Calculated properties

Crystal; System; Functional; Remark; Ea of the reverse step, with the products adsorbed apart as the reference [eV]
the reaction CH3CH2OH* → CH3CHOH* + H* on Mo(110) precovered with 10.7 CO per nm²; 1.12 nm² cell; RPBE//rev-vdW-DF2; includes a transfer of charge that depends on the cell, and is probably overstated; 2.29
the reaction O2* → 2 O* on Rh(211) precovered with 1.7 (EtCp) per nm²; 1.78 nm² cell; rev-vdW-DF2; this method missed its lab check on clean surfaces' barriers; 2.80
the reaction HCOOH* → CHOH* + O* on Ru(10-15) precovered with 1.2 dmbd per nm²; 1.69 nm² cell, dmbd: 2,3-dimethylbutadiene; optB88-vdW//rev-vdW-DF2; the same calculation in rev-vdW-DF2 missed its lab check on clean surfaces' barriers; 1.48
SiH2I2* dissociation to SiH2I* + I* on the Co/Si termination of CoSi(100), I-precovered at 5.1 nm⁻²; 1.17 nm² cell; RPBE//rev-vdW-DF2; "the layer rearranges into a higher form than its reference, and a lower one may exist; the search may have missed a lower arrangement of the layer; only an estimate, as no saddle converged"; 0.37